{"compound": "Ga₃Mg₃PdPt₂(101̄0)", "space_group": "P6̄2m", "system": "slab thickness = 18.1 Å", "method": "HSEsol", "remark": "doubtful", "DOS within ~0.2 eV of E_F [states/eV per atom]": 0.283}
{"compound": "In₂Te₈Zn₅", "space_group": "I4̄m2", "method": "r2SCAN", "directional harmonic mean hole mass ⟨1/m_h*⟩⁻¹ [m₀]": 0.299}
{"compound": "GaN₆Sc₃Y₂", "space_group": "C2/m", "system": "neutral Sc vacancy (site 1 of 2), 36 atoms/cell", "method": "LDA", "remark": "doubtful", "net magnetic moment of the simulation cell (spin only) [μ_B]": 0.428, "highest spin magnetic moment among all atomic sites [μ_B]": 0.061}
{"compound": "CuIn₂Ni₂", "space_group": "P3̄m1", "method": "PBEsol", "remark": "without LO-TO splitting", "highest Γ-point phonon frequency [1/cm]": 229}
{"compound": "Ir₅Ta₃", "space_group": "Cmmm", "method": "HSE06", "DOS within ~0.4 eV of E_F [states/eV per atom]": 0.483}
{"compound": "SrGeBr4", "space_group": "C2", "method": "HSE06", "calculated maximum gap around the Fermi energy [eV]": 3.857, "calculated occupied-unoccupied gap [eV]": 3.857}
{"compound": "AsO2", "system": "Se substituting for O (site 1 of 3) in a sheet, 1 in 16", "method": "HSE06", "remark": "doubtful", "electron affinity [eV]": 3.79}
{"compound": "O₂SrTl₂", "space_group": "R3̄m", "system": "isolated sheet, N = 3 layers", "method": "r2SCAN+D4", "cleavage energy E_cl [J/m²]": 0.29}
{"compound": "L12 FePt₃", "system": "Sc-on-Pt substitution, substitution level 1/24", "method": "PBEsol+DMFT", "remark": "not the ground state", "largest screened d-shell local moment in the paramagnetic phase [μ_B]": 2.832, "largest equal-time local magnetic moment of any d shell [μ_B]": 2.985}
{"compound": "B₂Ba₂MgS₆(100)", "space_group": "C2/m", "system": "slab thickness = 14.9 Å", "method": "r2SCAN", "surface energy per unit area [J/m²]": 0.48}
{"compound": "Cu₂PS₄", "space_group": "I4̄2m", "method": "LDA", "DOS within ~0.2 eV of E_F [states/eV per atom]": 0.929}
{"compound": "Co5Ni", "space_group": "P-62m", "system": "(10-10) surface, 11.1 Å film", "method": "HSE06", "remark": "doubtful: the run may have ended in a false, metastable or unconverged electronic or spin state", "work function Φ [eV]": 4.23}